Computed values

According to transition-state theory on optB88-vdW//r²SCAN+rVV10, the reaction O-H* + WCl5 → O-WCl4* + HCl on SiOCH, modeled as methylated amorphous SiO2 with 2.8 Si-CH3 and 1.4 OH per nm² (1.45 nm² slab cell, gas phase at 10 Pa) (remark: r2SCAN+rVV10 missed its lab check on sticking probabilities; one patch of a glass that a learned potential made; the slab may have a lower form) has an Arrhenius activation energy of the reaction from the adsorbed state at 250 °C of 0.46 eV, a decadic logarithm of the rate coefficient in s⁻¹ for reaction out of the adsorbed state at 250 °C of 8.0, a base-10 logarithm of the reverse rate coefficient in s⁻¹ at 250 °C of 8.5 and a log10 of the probability of reaction per gas-surface collision at 250 °C of -1.5. At the transition-state theory on optB88-vdW//r²SCAN+rVV10 level, the reaction O-H* + Ru(EtCp)2 → O-Ru(EtCp)* + EtCpH (Ru(EtCp)2 = bis(ethylcyclopentadienyl)ruthenium) at a full inhibitor layer of aniline (bound by aniline + OH* → C6H6N* + H2O; 4.2 per nm²) on amorphous HfO2 with 6.7 OH/nm² (1.19 nm² slab cell, gas phase at 10 Pa) (remark: not checked against measurements; from a constrained structure, not a true saddle; one patch of a glass that a learned potential made; with estimated vibrations) shows an Arrhenius activation energy of the reaction from the adsorbed state at 250 °C of 5.27 eV, a decadic logarithm of the rate coefficient in s⁻¹ for reaction out of the adsorbed state at 250 °C of -38.3 and a log10 of the probability of reaction per gas-surface collision at 250 °C of -47.9. According to transition-state theory on HSE06-D3(BJ)//r²SCAN+rVV10, the reaction N-H* + Ru(acac)3 → N-Ru(acac)2* + Hacac (Ru(acac)3 = tris(acetylacetonato)ruthenium) on a-Si3N4 surface bearing 4.3 NH2 groups and 4.3 NH groups per nm² (2.33 nm² slab cell, gas phase at 10 Pa) (remark: r2SCAN+rVV10 missed its lab check on sticking probabilities; its edge-sharing tetrahedra may be unusually reactive; one patch of a glass that a learned potential made; the slab has a lower form) has an Arrhenius activation energy of the reaction from the adsorbed state at 250 °C of 1.65 eV, a decadic logarithm of the rate coefficient in s⁻¹ for reaction out of the adsorbed state at 250 °C of -3.2, a base-10 logarithm of the reverse rate coefficient in s⁻¹ at 250 °C of 7.9 and a log10 of the probability of reaction per gas-surface collision at 250 °C of -11.9. According to transition-state theory on rev-vdW-DF2//r²SCAN+rVV10, the reaction MoO2Cl2 → MoO2Cl* + Cl* at a full inhibitor layer of butylphosphonic acid (bound by BuPO3H2 → PC4H10O3* + ½ H2; 5.7 per nm²) on bare Ru(0001) (1.57 nm² cell, gas at 10 Pa) (remark: not checked against measurements; an inhibitor lifts off the surface, over an unknown barrier; includes a rearrangement of the surface; the adsorbed precursor is ionized, so this holds only at about one per cell; the inhibitors move aside, over an unknown barrier; the reference layer relaxed to a lower form; the top may be a constrained point on the way into the layer; with estimated vibrations) has an Arrhenius activation energy of the reaction from the adsorbed state at 400 °C of 0.69 eV, a decadic logarithm of the rate coefficient in s⁻¹ for reaction out of the adsorbed state at 400 °C of 7.1 and a base-10 logarithm of the per-site forward rate in s⁻¹ at 400 °C, assuming no reverse reaction of 0.1. At the transition-state theory on rev-vdW-DF2//r²SCAN+rVV10 level, the reaction Ru(tmm)(CO)3 → C7H5O3Ru* + H* (by C-H scission; Ru(tmm)(CO)3 = tricarbonyl(trimethylenemethane)ruthenium) at a full inhibitor layer of pyridine (bound by pyridine → C5H4N* + ½ H2; 4.7 per nm²), less one molecule per cell, on clean W(110) surface (1.48 nm² slab cell, gas phase at 10 Pa) (remark: not checked against measurements; from a constrained structure, not a true saddle; the inhibitors move aside, over an unknown barrier; the top may be a constrained point on the way into the layer; with estimated vibrations) shows an Arrhenius activation energy of the reaction from the adsorbed state at 250 °C of 0.83 eV, a decadic logarithm of the rate coefficient in s⁻¹ for reaction out of the adsorbed state at 250 °C of 2.5, a base-10 logarithm of the reverse rate coefficient in s⁻¹ at 250 °C of 1.9 and a log10 of the probability of reaction per gas-surface collision at 250 °C of -9.7.